| formula | space group | system | theory | result |
|---|---|---|---|---|
| ZrPtGa2 | Pnma | neutral Pt vacancy, 32-atom cell | HSE06 | mean density of states in a window of roughly ±0.4 eV centred on EF 0.233 states/eV per atom |
| La8Ag2Al | C2/m, monoclinic | (0 1 0)-oriented surface, thickness t = 7.7 Å | HSE06 | computed bandgap 0.0 eV |
| Zr3Ti2Ag | P4/mmm | (110) surface, 4.3 Å film | PET-OMat-S (machine-learned potential) | surface energy per unit area 1.3 J/m^2 |
| ZrWMoS6 | Cm, monoclinic | - | HSE06+D3 | computed bandgap 0.7 eV |